Al4InAs4Sb (space group I-4m2, #119), cell parameters taken from GaAl4As4Sb; MS-PBEl; calculated band gap 1.3 eV
Ti2HfSiC4 (space group P3m1, #156), under biaxial strain of +0.8% in the (0001) plane; DFT (r2SCAN) (remark: doubtful); static permittivity 23
W5Ta3 (space group P4/mmm, #123); SCAN+rVV10; volume 16 Å³ per atom
Hf2NbSi (space group P4/mmm), on the lattice of Hf2NbGa; MS-B86bl; density of states within about 0.2 eV of the Fermi level 0.765 states/eV per atom; mean Fermi velocity 3.421 10⁵ m/s